DFT results

compound & space group & functional & shear modulus [GPa] & Young's modulus [GPa] \\
\hline
BaYAuSe3 & P21/m & r2SCAN+rVV10 & 24 & 62 \\
Ta$_{2}$MnBa$_{3}$O$_{9}$ & P-3m1 & r2SCAN+U & 80 & 203 \\
V2B2O5 & P21/c & r2SCAN+U & 49 & 131 \\
LiGaAl3As3Se2 & Imm2 & r²SCAN & 32 & 80 \\
YZrNi2Si2 & P-6m2 & r²SCAN & 80 & 201 \\
AlFeCo$_{2}$ & Fm-3m & r²SCAN & 120 & 302 \\
Mg$_{3}$SbN & P-3m1 & r²SCAN & 51 & 125 \\
ordered MnRh$_{2}$Sn$_{0.5}$Ge$_{0.5}$ & P4/mmm & r²SCAN & 70 & 188 \\
PdCo$_{3}$As$_{2}$ & P4mm & r²SCAN & 49 & 134 \\
AlMnSi$_{2}$ & Cmcm & r²SCAN & 108 & 265 \\
Mg3V2O5 & R-3m & r2SCAN+U & 122 & 297 \\
3R-GaCuO$_{2}$ & - & r2SCAN+rVV10 & 66 & 178 \\